When Ta2YLaO8 (P2, no. 3) is calculated with SevenNet-l3i5+D3(BJ) (machine-learned potential), the G_VRH is 63.35 GPa, the modulus of elasticity (Hill average) is 165.1 GPa, the ν (Hill average) is 0.303, the polycrystalline P-wave velocity is 5.435 km s⁻¹, the polycrystalline shear wave velocity is 2.891 km s⁻¹ and the elastic Debye temperature θD is 407.9 K.
We ran GGA-PBEsol on CuAu-ordered Ga0.5Al0.5As and found that its G_VRH is 41.11 GPa, its modulus of elasticity (Hill average) is 103.4 GPa and its structural energy difference relative to the Pmc21 form is -8.04 meV atom⁻¹.
We ran Stillinger-Weber (force field) on ordered HgSe0.75Te0.25 (Pmm2, no. 25) and found that its G_VRH is 17.25 GPa, its modulus of elasticity (Hill average) is 46.29 GPa, its ν (Hill average) is 0.342, its polycrystalline P-wave velocity is 2.953 km s⁻¹, its polycrystalline shear wave velocity is 1.448 km s⁻¹ and its elastic Debye temperature θD is 156.8 K.
We ran SevenNet-0 (machine-learned potential) on Hf2P (P-62m, no. 189) and found that its G_VRH is 52.41 GPa, its modulus of elasticity (Hill average) is 140.3 GPa, its single-crystal elastic constant C11 is 202.8 GPa, its single-crystal elastic constant C12 is 116.6 GPa, its single-crystal elastic constant C13 is 114.4 GPa and its single-crystal elastic constant C33 is 210.6 GPa.
When Al2GaN3 (I-4m2, no. 119) is calculated with GGA-PBEsol, the G_VRH is 114.3 GPa, the modulus of elasticity (Hill average) is 287.5 GPa, the single-crystal elastic constant C11 is 390.5 GPa, the single-crystal elastic constant C12 is 49.34 GPa and the single-crystal elastic constant C13 is 155.5 GPa.
We ran SevenNet-l3i5 (machine-learned potential) on LuGa3O6 (R3, no. 146) and found that its G_VRH is 66.38 GPa, its modulus of elasticity (Hill average) is 176.2 GPa, its single-crystal elastic constant C11 is 299.7 GPa, its single-crystal elastic constant C12 is 154.8 GPa, its single-crystal elastic constant C13 is 100.5 GPa and its single-crystal elastic constant C33 is 240.7 GPa.
We ran PET-MAD-S 1.6 (machine-learned potential) on InBSb2 (P-4m2, no. 115) and found that its G_VRH is 30.45 GPa, its modulus of elasticity (Hill average) is 78.43 GPa, its single-crystal elastic constant C11 is 94.32 GPa, its single-crystal elastic constant C12 is 37.60 GPa, its single-crystal elastic constant C13 is 46.57 GPa and its single-crystal elastic constant C33 is 107.8 GPa.
When 3R-tungsten diselenide (R3m, no. 160) is calculated with GFN1-xTB (tight binding), the G_VRH is 39.40 GPa, the modulus of elasticity (Hill average) is 95.01 GPa, the single-crystal elastic constant C11 is 183.5 GPa, the single-crystal elastic constant C12 is 25.00 GPa and the single-crystal elastic constant C13 is 13.80 GPa. In the lab, WSe2 (P63/mmc) shows a Young's modulus of 258.6 GPa (monolayer).
When CSi7 (P-43m, no. 215) is calculated with MACE-MPA-0 (machine-learned potential), the G_VRH is 39.16 GPa, the modulus of elasticity (Hill average) is 101.2 GPa, the single-crystal elastic constant C11 is 112.8 GPa, the single-crystal elastic constant C12 is 65.64 GPa and the single-crystal elastic constant C44 is 55.04 GPa.
We ran PET-OMat-S (machine-learned potential) on Al4GaScN6 (Cm, no. 8) and found that its G_VRH is 97.57 GPa and its modulus of elasticity (Hill average) is 247.3 GPa.
When wurtzite GaAs (P63mc) is calculated with GGA-PBEsol, the G_VRH is 41.03 GPa, the modulus of elasticity (Hill average) is 103.2 GPa, the single-crystal elastic constant C11 is 131.3 GPa, the single-crystal elastic constant C12 is 47.24 GPa and the single-crystal elastic constant C13 is 31.94 GPa. When GaAs (F-43m) is measured, the Young's modulus is 119 GPa (single crystal). When GaAs (zincblende, F-43m) is measured, the shear modulus is 48.8 GPa (isotropic polycrystal average).
We ran PET-OMat-S (machine-learned potential) on Al2InN2As (Imm2, no. 44) and found that its G_VRH is 48.36 GPa and its modulus of elasticity (Hill average) is 124.7 GPa.